Simulation summary

crystal	space group	system	method	result
Zn3Pt5	R-3m	-	PET-MAD-S 1.6 (machine-learned potential)	shear modulus (Hill average) 66.54 GPa; Young's modulus (Hill average) 178.6 GPa; elastic constant C11 278.0 GPa; elastic constant C12 134.4 GPa; elastic constant C13 142.9 GPa; elastic constant C33 302.0 GPa
ordered ZnS0.25Se0.25Te0.5	R3m	-	MACE-MPA-0 (machine-learned potential)	shear modulus (Hill average) 20.70 GPa; Young's modulus (Hill average) 54.14 GPa; elastic constant C11 78.80 GPa; elastic constant C12 32.91 GPa; elastic constant C13 26.22 GPa; elastic constant C33 95.10 GPa
VRbN2	Fd-3m	-	PET-OMAD-S (machine-learned potential)	shear modulus (Hill average) 35.67 GPa; Young's modulus (Hill average) 96.59 GPa; elastic constant C11 138.3 GPa; elastic constant C12 96.03 GPa; elastic constant C44 50.68 GPa; Poisson's ratio (Hill average) 0.354
AgY3Mg3Si2	P-62m	-	PET-OMat-S (machine-learned potential)	shear modulus (Hill average) 47.34 GPa; Young's modulus (Hill average) 115.5 GPa; elastic constant C11 125.5 GPa; elastic constant C12 27.12 GPa; elastic constant C13 51.12 GPa; elastic constant C33 108.4 GPa
GaIn5N6	P2/m	-	MACE-MPA-0 (machine-learned potential)	shear modulus (Hill average) 94.09 GPa; Young's modulus (Hill average) 239.4 GPa; Poisson's ratio (Hill average) 0.272; longitudinal speed of sound in a polycrystal 6.091 km/s; transverse speed of sound in a polycrystal 3.407 km/s; elastic Debye temperature 487.5 K
Ir2HfSi2	I4/mmm	-	PET-OMat-S (machine-learned potential)	shear modulus (Hill average) 81.85 GPa; Young's modulus (Hill average) 217.0 GPa; elastic constant C11 301.3 GPa; elastic constant C12 183.9 GPa; elastic constant C13 133.4 GPa; elastic constant C33 360.2 GPa
RuTe2	Pa-3	at 3 GPa	r2SCAN meta-GGA	shear modulus (Hill average) 90.07 GPa; Young's modulus (Hill average) 221.2 GPa; elastic constant C11 288.9 GPa; elastic constant C12 58.93 GPa; elastic constant C44 76.44 GPa
ordered Zn0.5Cd0.5S0.25Se0.5Te0.25	Cm	-	SevenNet-0 (machine-learned potential)	shear modulus (Hill average) 14.71 GPa; Young's modulus (Hill average) 40.00 GPa; highest zone-centre vibration of the computed cell 243.5 cm⁻¹; energy of mixing from Zn4SSe2Te and Cd4SSe2Te in the Cm structure 11.57 meV/atom; Poisson's ratio (Hill average) 0.359; longitudinal speed of sound in a polycrystal 3.597 km/s
Mo2VNb5	C2	-	PET-OMAD-S (machine-learned potential)	shear modulus (Hill average) 45.65 GPa; Young's modulus (Hill average) 125.9 GPa; highest zone-centre vibration of the computed cell 239.0 cm⁻¹; energy of mixing from V3Mo and Nb3Mo in the Immm structure 21.57 meV/atom; Poisson's ratio (Hill average) 0.379; longitudinal speed of sound in a polycrystal 5.116 km/s
NiIr2La2	Immm	-	PET-OMat-S (machine-learned potential)	shear modulus (Hill average) 27.05 GPa; Young's modulus (Hill average) 74.89 GPa; Poisson's ratio (Hill average) 0.384; longitudinal speed of sound in a polycrystal 3.566 km/s; transverse speed of sound in a polycrystal 1.547 km/s; elastic Debye temperature 188.0 K
SnSiO4	P2/c	-	rigid-ion Morse (force field)	shear modulus (Hill average) 76.62 GPa; Young's modulus (Hill average) 190.4 GPa; Poisson's ratio (Hill average) 0.243; longitudinal speed of sound in a polycrystal 6.320 km/s; transverse speed of sound in a polycrystal 3.683 km/s; elastic Debye temperature 558.5 K
Hg3Ni2Zr	P6/mmm	-	PET-OMat-S (machine-learned potential)	shear modulus (Hill average) 29.58 GPa; Young's modulus (Hill average) 81.52 GPa; elastic constant C11 142.3 GPa; elastic constant C12 111.3 GPa; elastic constant C13 81.19 GPa; elastic constant C33 168.6 GPa
AlIn2Sc	I-4m2	-	SevenNet-0 (machine-learned potential)	shear modulus (Hill average) 12.46 GPa; Young's modulus (Hill average) 35.24 GPa; elastic constant C11 80.85 GPa; elastic constant C12 74.02 GPa; elastic constant C13 52.94 GPa; elastic constant C33 93.65 GPa
NiIrZrCd	F-43m	-	SevenNet-l3i5 (machine-learned potential)	shear modulus (Hill average) 31.83 GPa; Young's modulus (Hill average) 89.57 GPa; elastic constant C11 182.4 GPa; elastic constant C12 149.3 GPa; elastic constant C44 49.18 GPa; Poisson's ratio (Hill average) 0.407
Sn7Ge	Cm	-	PET-MAD-S 1.6 (machine-learned potential)	shear modulus (Hill average) 22.19 GPa; Young's modulus (Hill average) 56.65 GPa; highest zone-centre vibration of the computed cell 210.6 cm⁻¹; energy of mixing from Ge and Sn in the P63/mmc structure 21.94 meV/atom; Poisson's ratio (Hill average) 0.277; Vickers hardness (empirical estimate) 3.350 GPa
Pb2Ba2P2O	I4/mmm	-	HSE06 hybrid DFT	shear modulus (Hill average) 28.62 GPa; Young's modulus (Hill average) 72.18 GPa; elastic constant C11 109.2 GPa; elastic constant C12 27.15 GPa; elastic constant C13 22.86 GPa; elastic constant C33 90.91 GPa
In3Ga2PAs4	Imm2	-	DFT (PBEsol)	shear modulus (Hill average) 32.37 GPa; Young's modulus (Hill average) 82.78 GPa; Poisson's ratio (Hill average) 0.279; Vickers hardness (empirical estimate) 4.888 GPa; longitudinal speed of sound in a polycrystal 4.444 km/s; transverse speed of sound in a polycrystal 2.462 km/s
MgTa3	P4/mmm	-	PET-OMAD-S (machine-learned potential)	shear modulus (Hill average) 53.25 GPa; Young's modulus (Hill average) 138.3 GPa; elastic constant C11 170.9 GPa; elastic constant C12 116.3 GPa; elastic constant C13 88.73 GPa; elastic constant C33 128.0 GPa
AlZn3Ba2	Cm	-	PET-MAD-S 1.6 (machine-learned potential)	shear modulus (Hill average) 11.95 GPa; Young's modulus (Hill average) 31.51 GPa; Poisson's ratio (Hill average) 0.318; longitudinal speed of sound in a polycrystal 2.970 km/s; transverse speed of sound in a polycrystal 1.535 km/s; elastic Debye temperature 170.2 K
CoAgSeS	Cm	-	DFT (PBEsol)	shear modulus (Hill average) 24.23 GPa; Young's modulus (Hill average) 67.01 GPa; highest zone-centre vibration of the computed cell 387.4 cm⁻¹; Poisson's ratio (Hill average) 0.383; longitudinal speed of sound in a polycrystal 4.450 km/s; transverse speed of sound in a polycrystal 1.938 km/s
TiZrHfSe6	P312	-	rVV10	shear modulus (Hill average) 22.00 GPa; Young's modulus (Hill average) 54.78 GPa; highest zone-centre vibration of the computed cell 240.3 cm⁻¹; energy of mixing from HfTi2Se6 and HfZr2Se6 in the P-31m structure 7.336 meV/atom; Poisson's ratio (Hill average) 0.245
InNaCs2Br4	P2/m	-	SevenNet-l3i5 (machine-learned potential)	shear modulus (Hill average) 6.01 GPa; Young's modulus (Hill average) 15.60 GPa; Poisson's ratio (Hill average) 0.297; longitudinal speed of sound in a polycrystal 2.397 km/s; transverse speed of sound in a polycrystal 1.289 km/s; elastic Debye temperature 123.8 K
Al2Ga3InSb6	P3m1	-	DFT (PBEsol)	shear modulus (Hill average) 26.61 GPa; Young's modulus (Hill average) 67.73 GPa; elastic constant C11 88.18 GPa; elastic constant C12 34.58 GPa; elastic constant C13 24.33 GPa; elastic constant C33 104.0 GPa
Al3Ga2BN2As4	Cm	-	PET-MAD-S 1.6 (machine-learned potential)	shear modulus (Hill average) 47.88 GPa; Young's modulus (Hill average) 121.4 GPa; highest zone-centre vibration of the computed cell 879.0 cm⁻¹; Poisson's ratio (Hill average) 0.268; longitudinal speed of sound in a polycrystal 5.819 km/s; transverse speed of sound in a polycrystal 3.275 km/s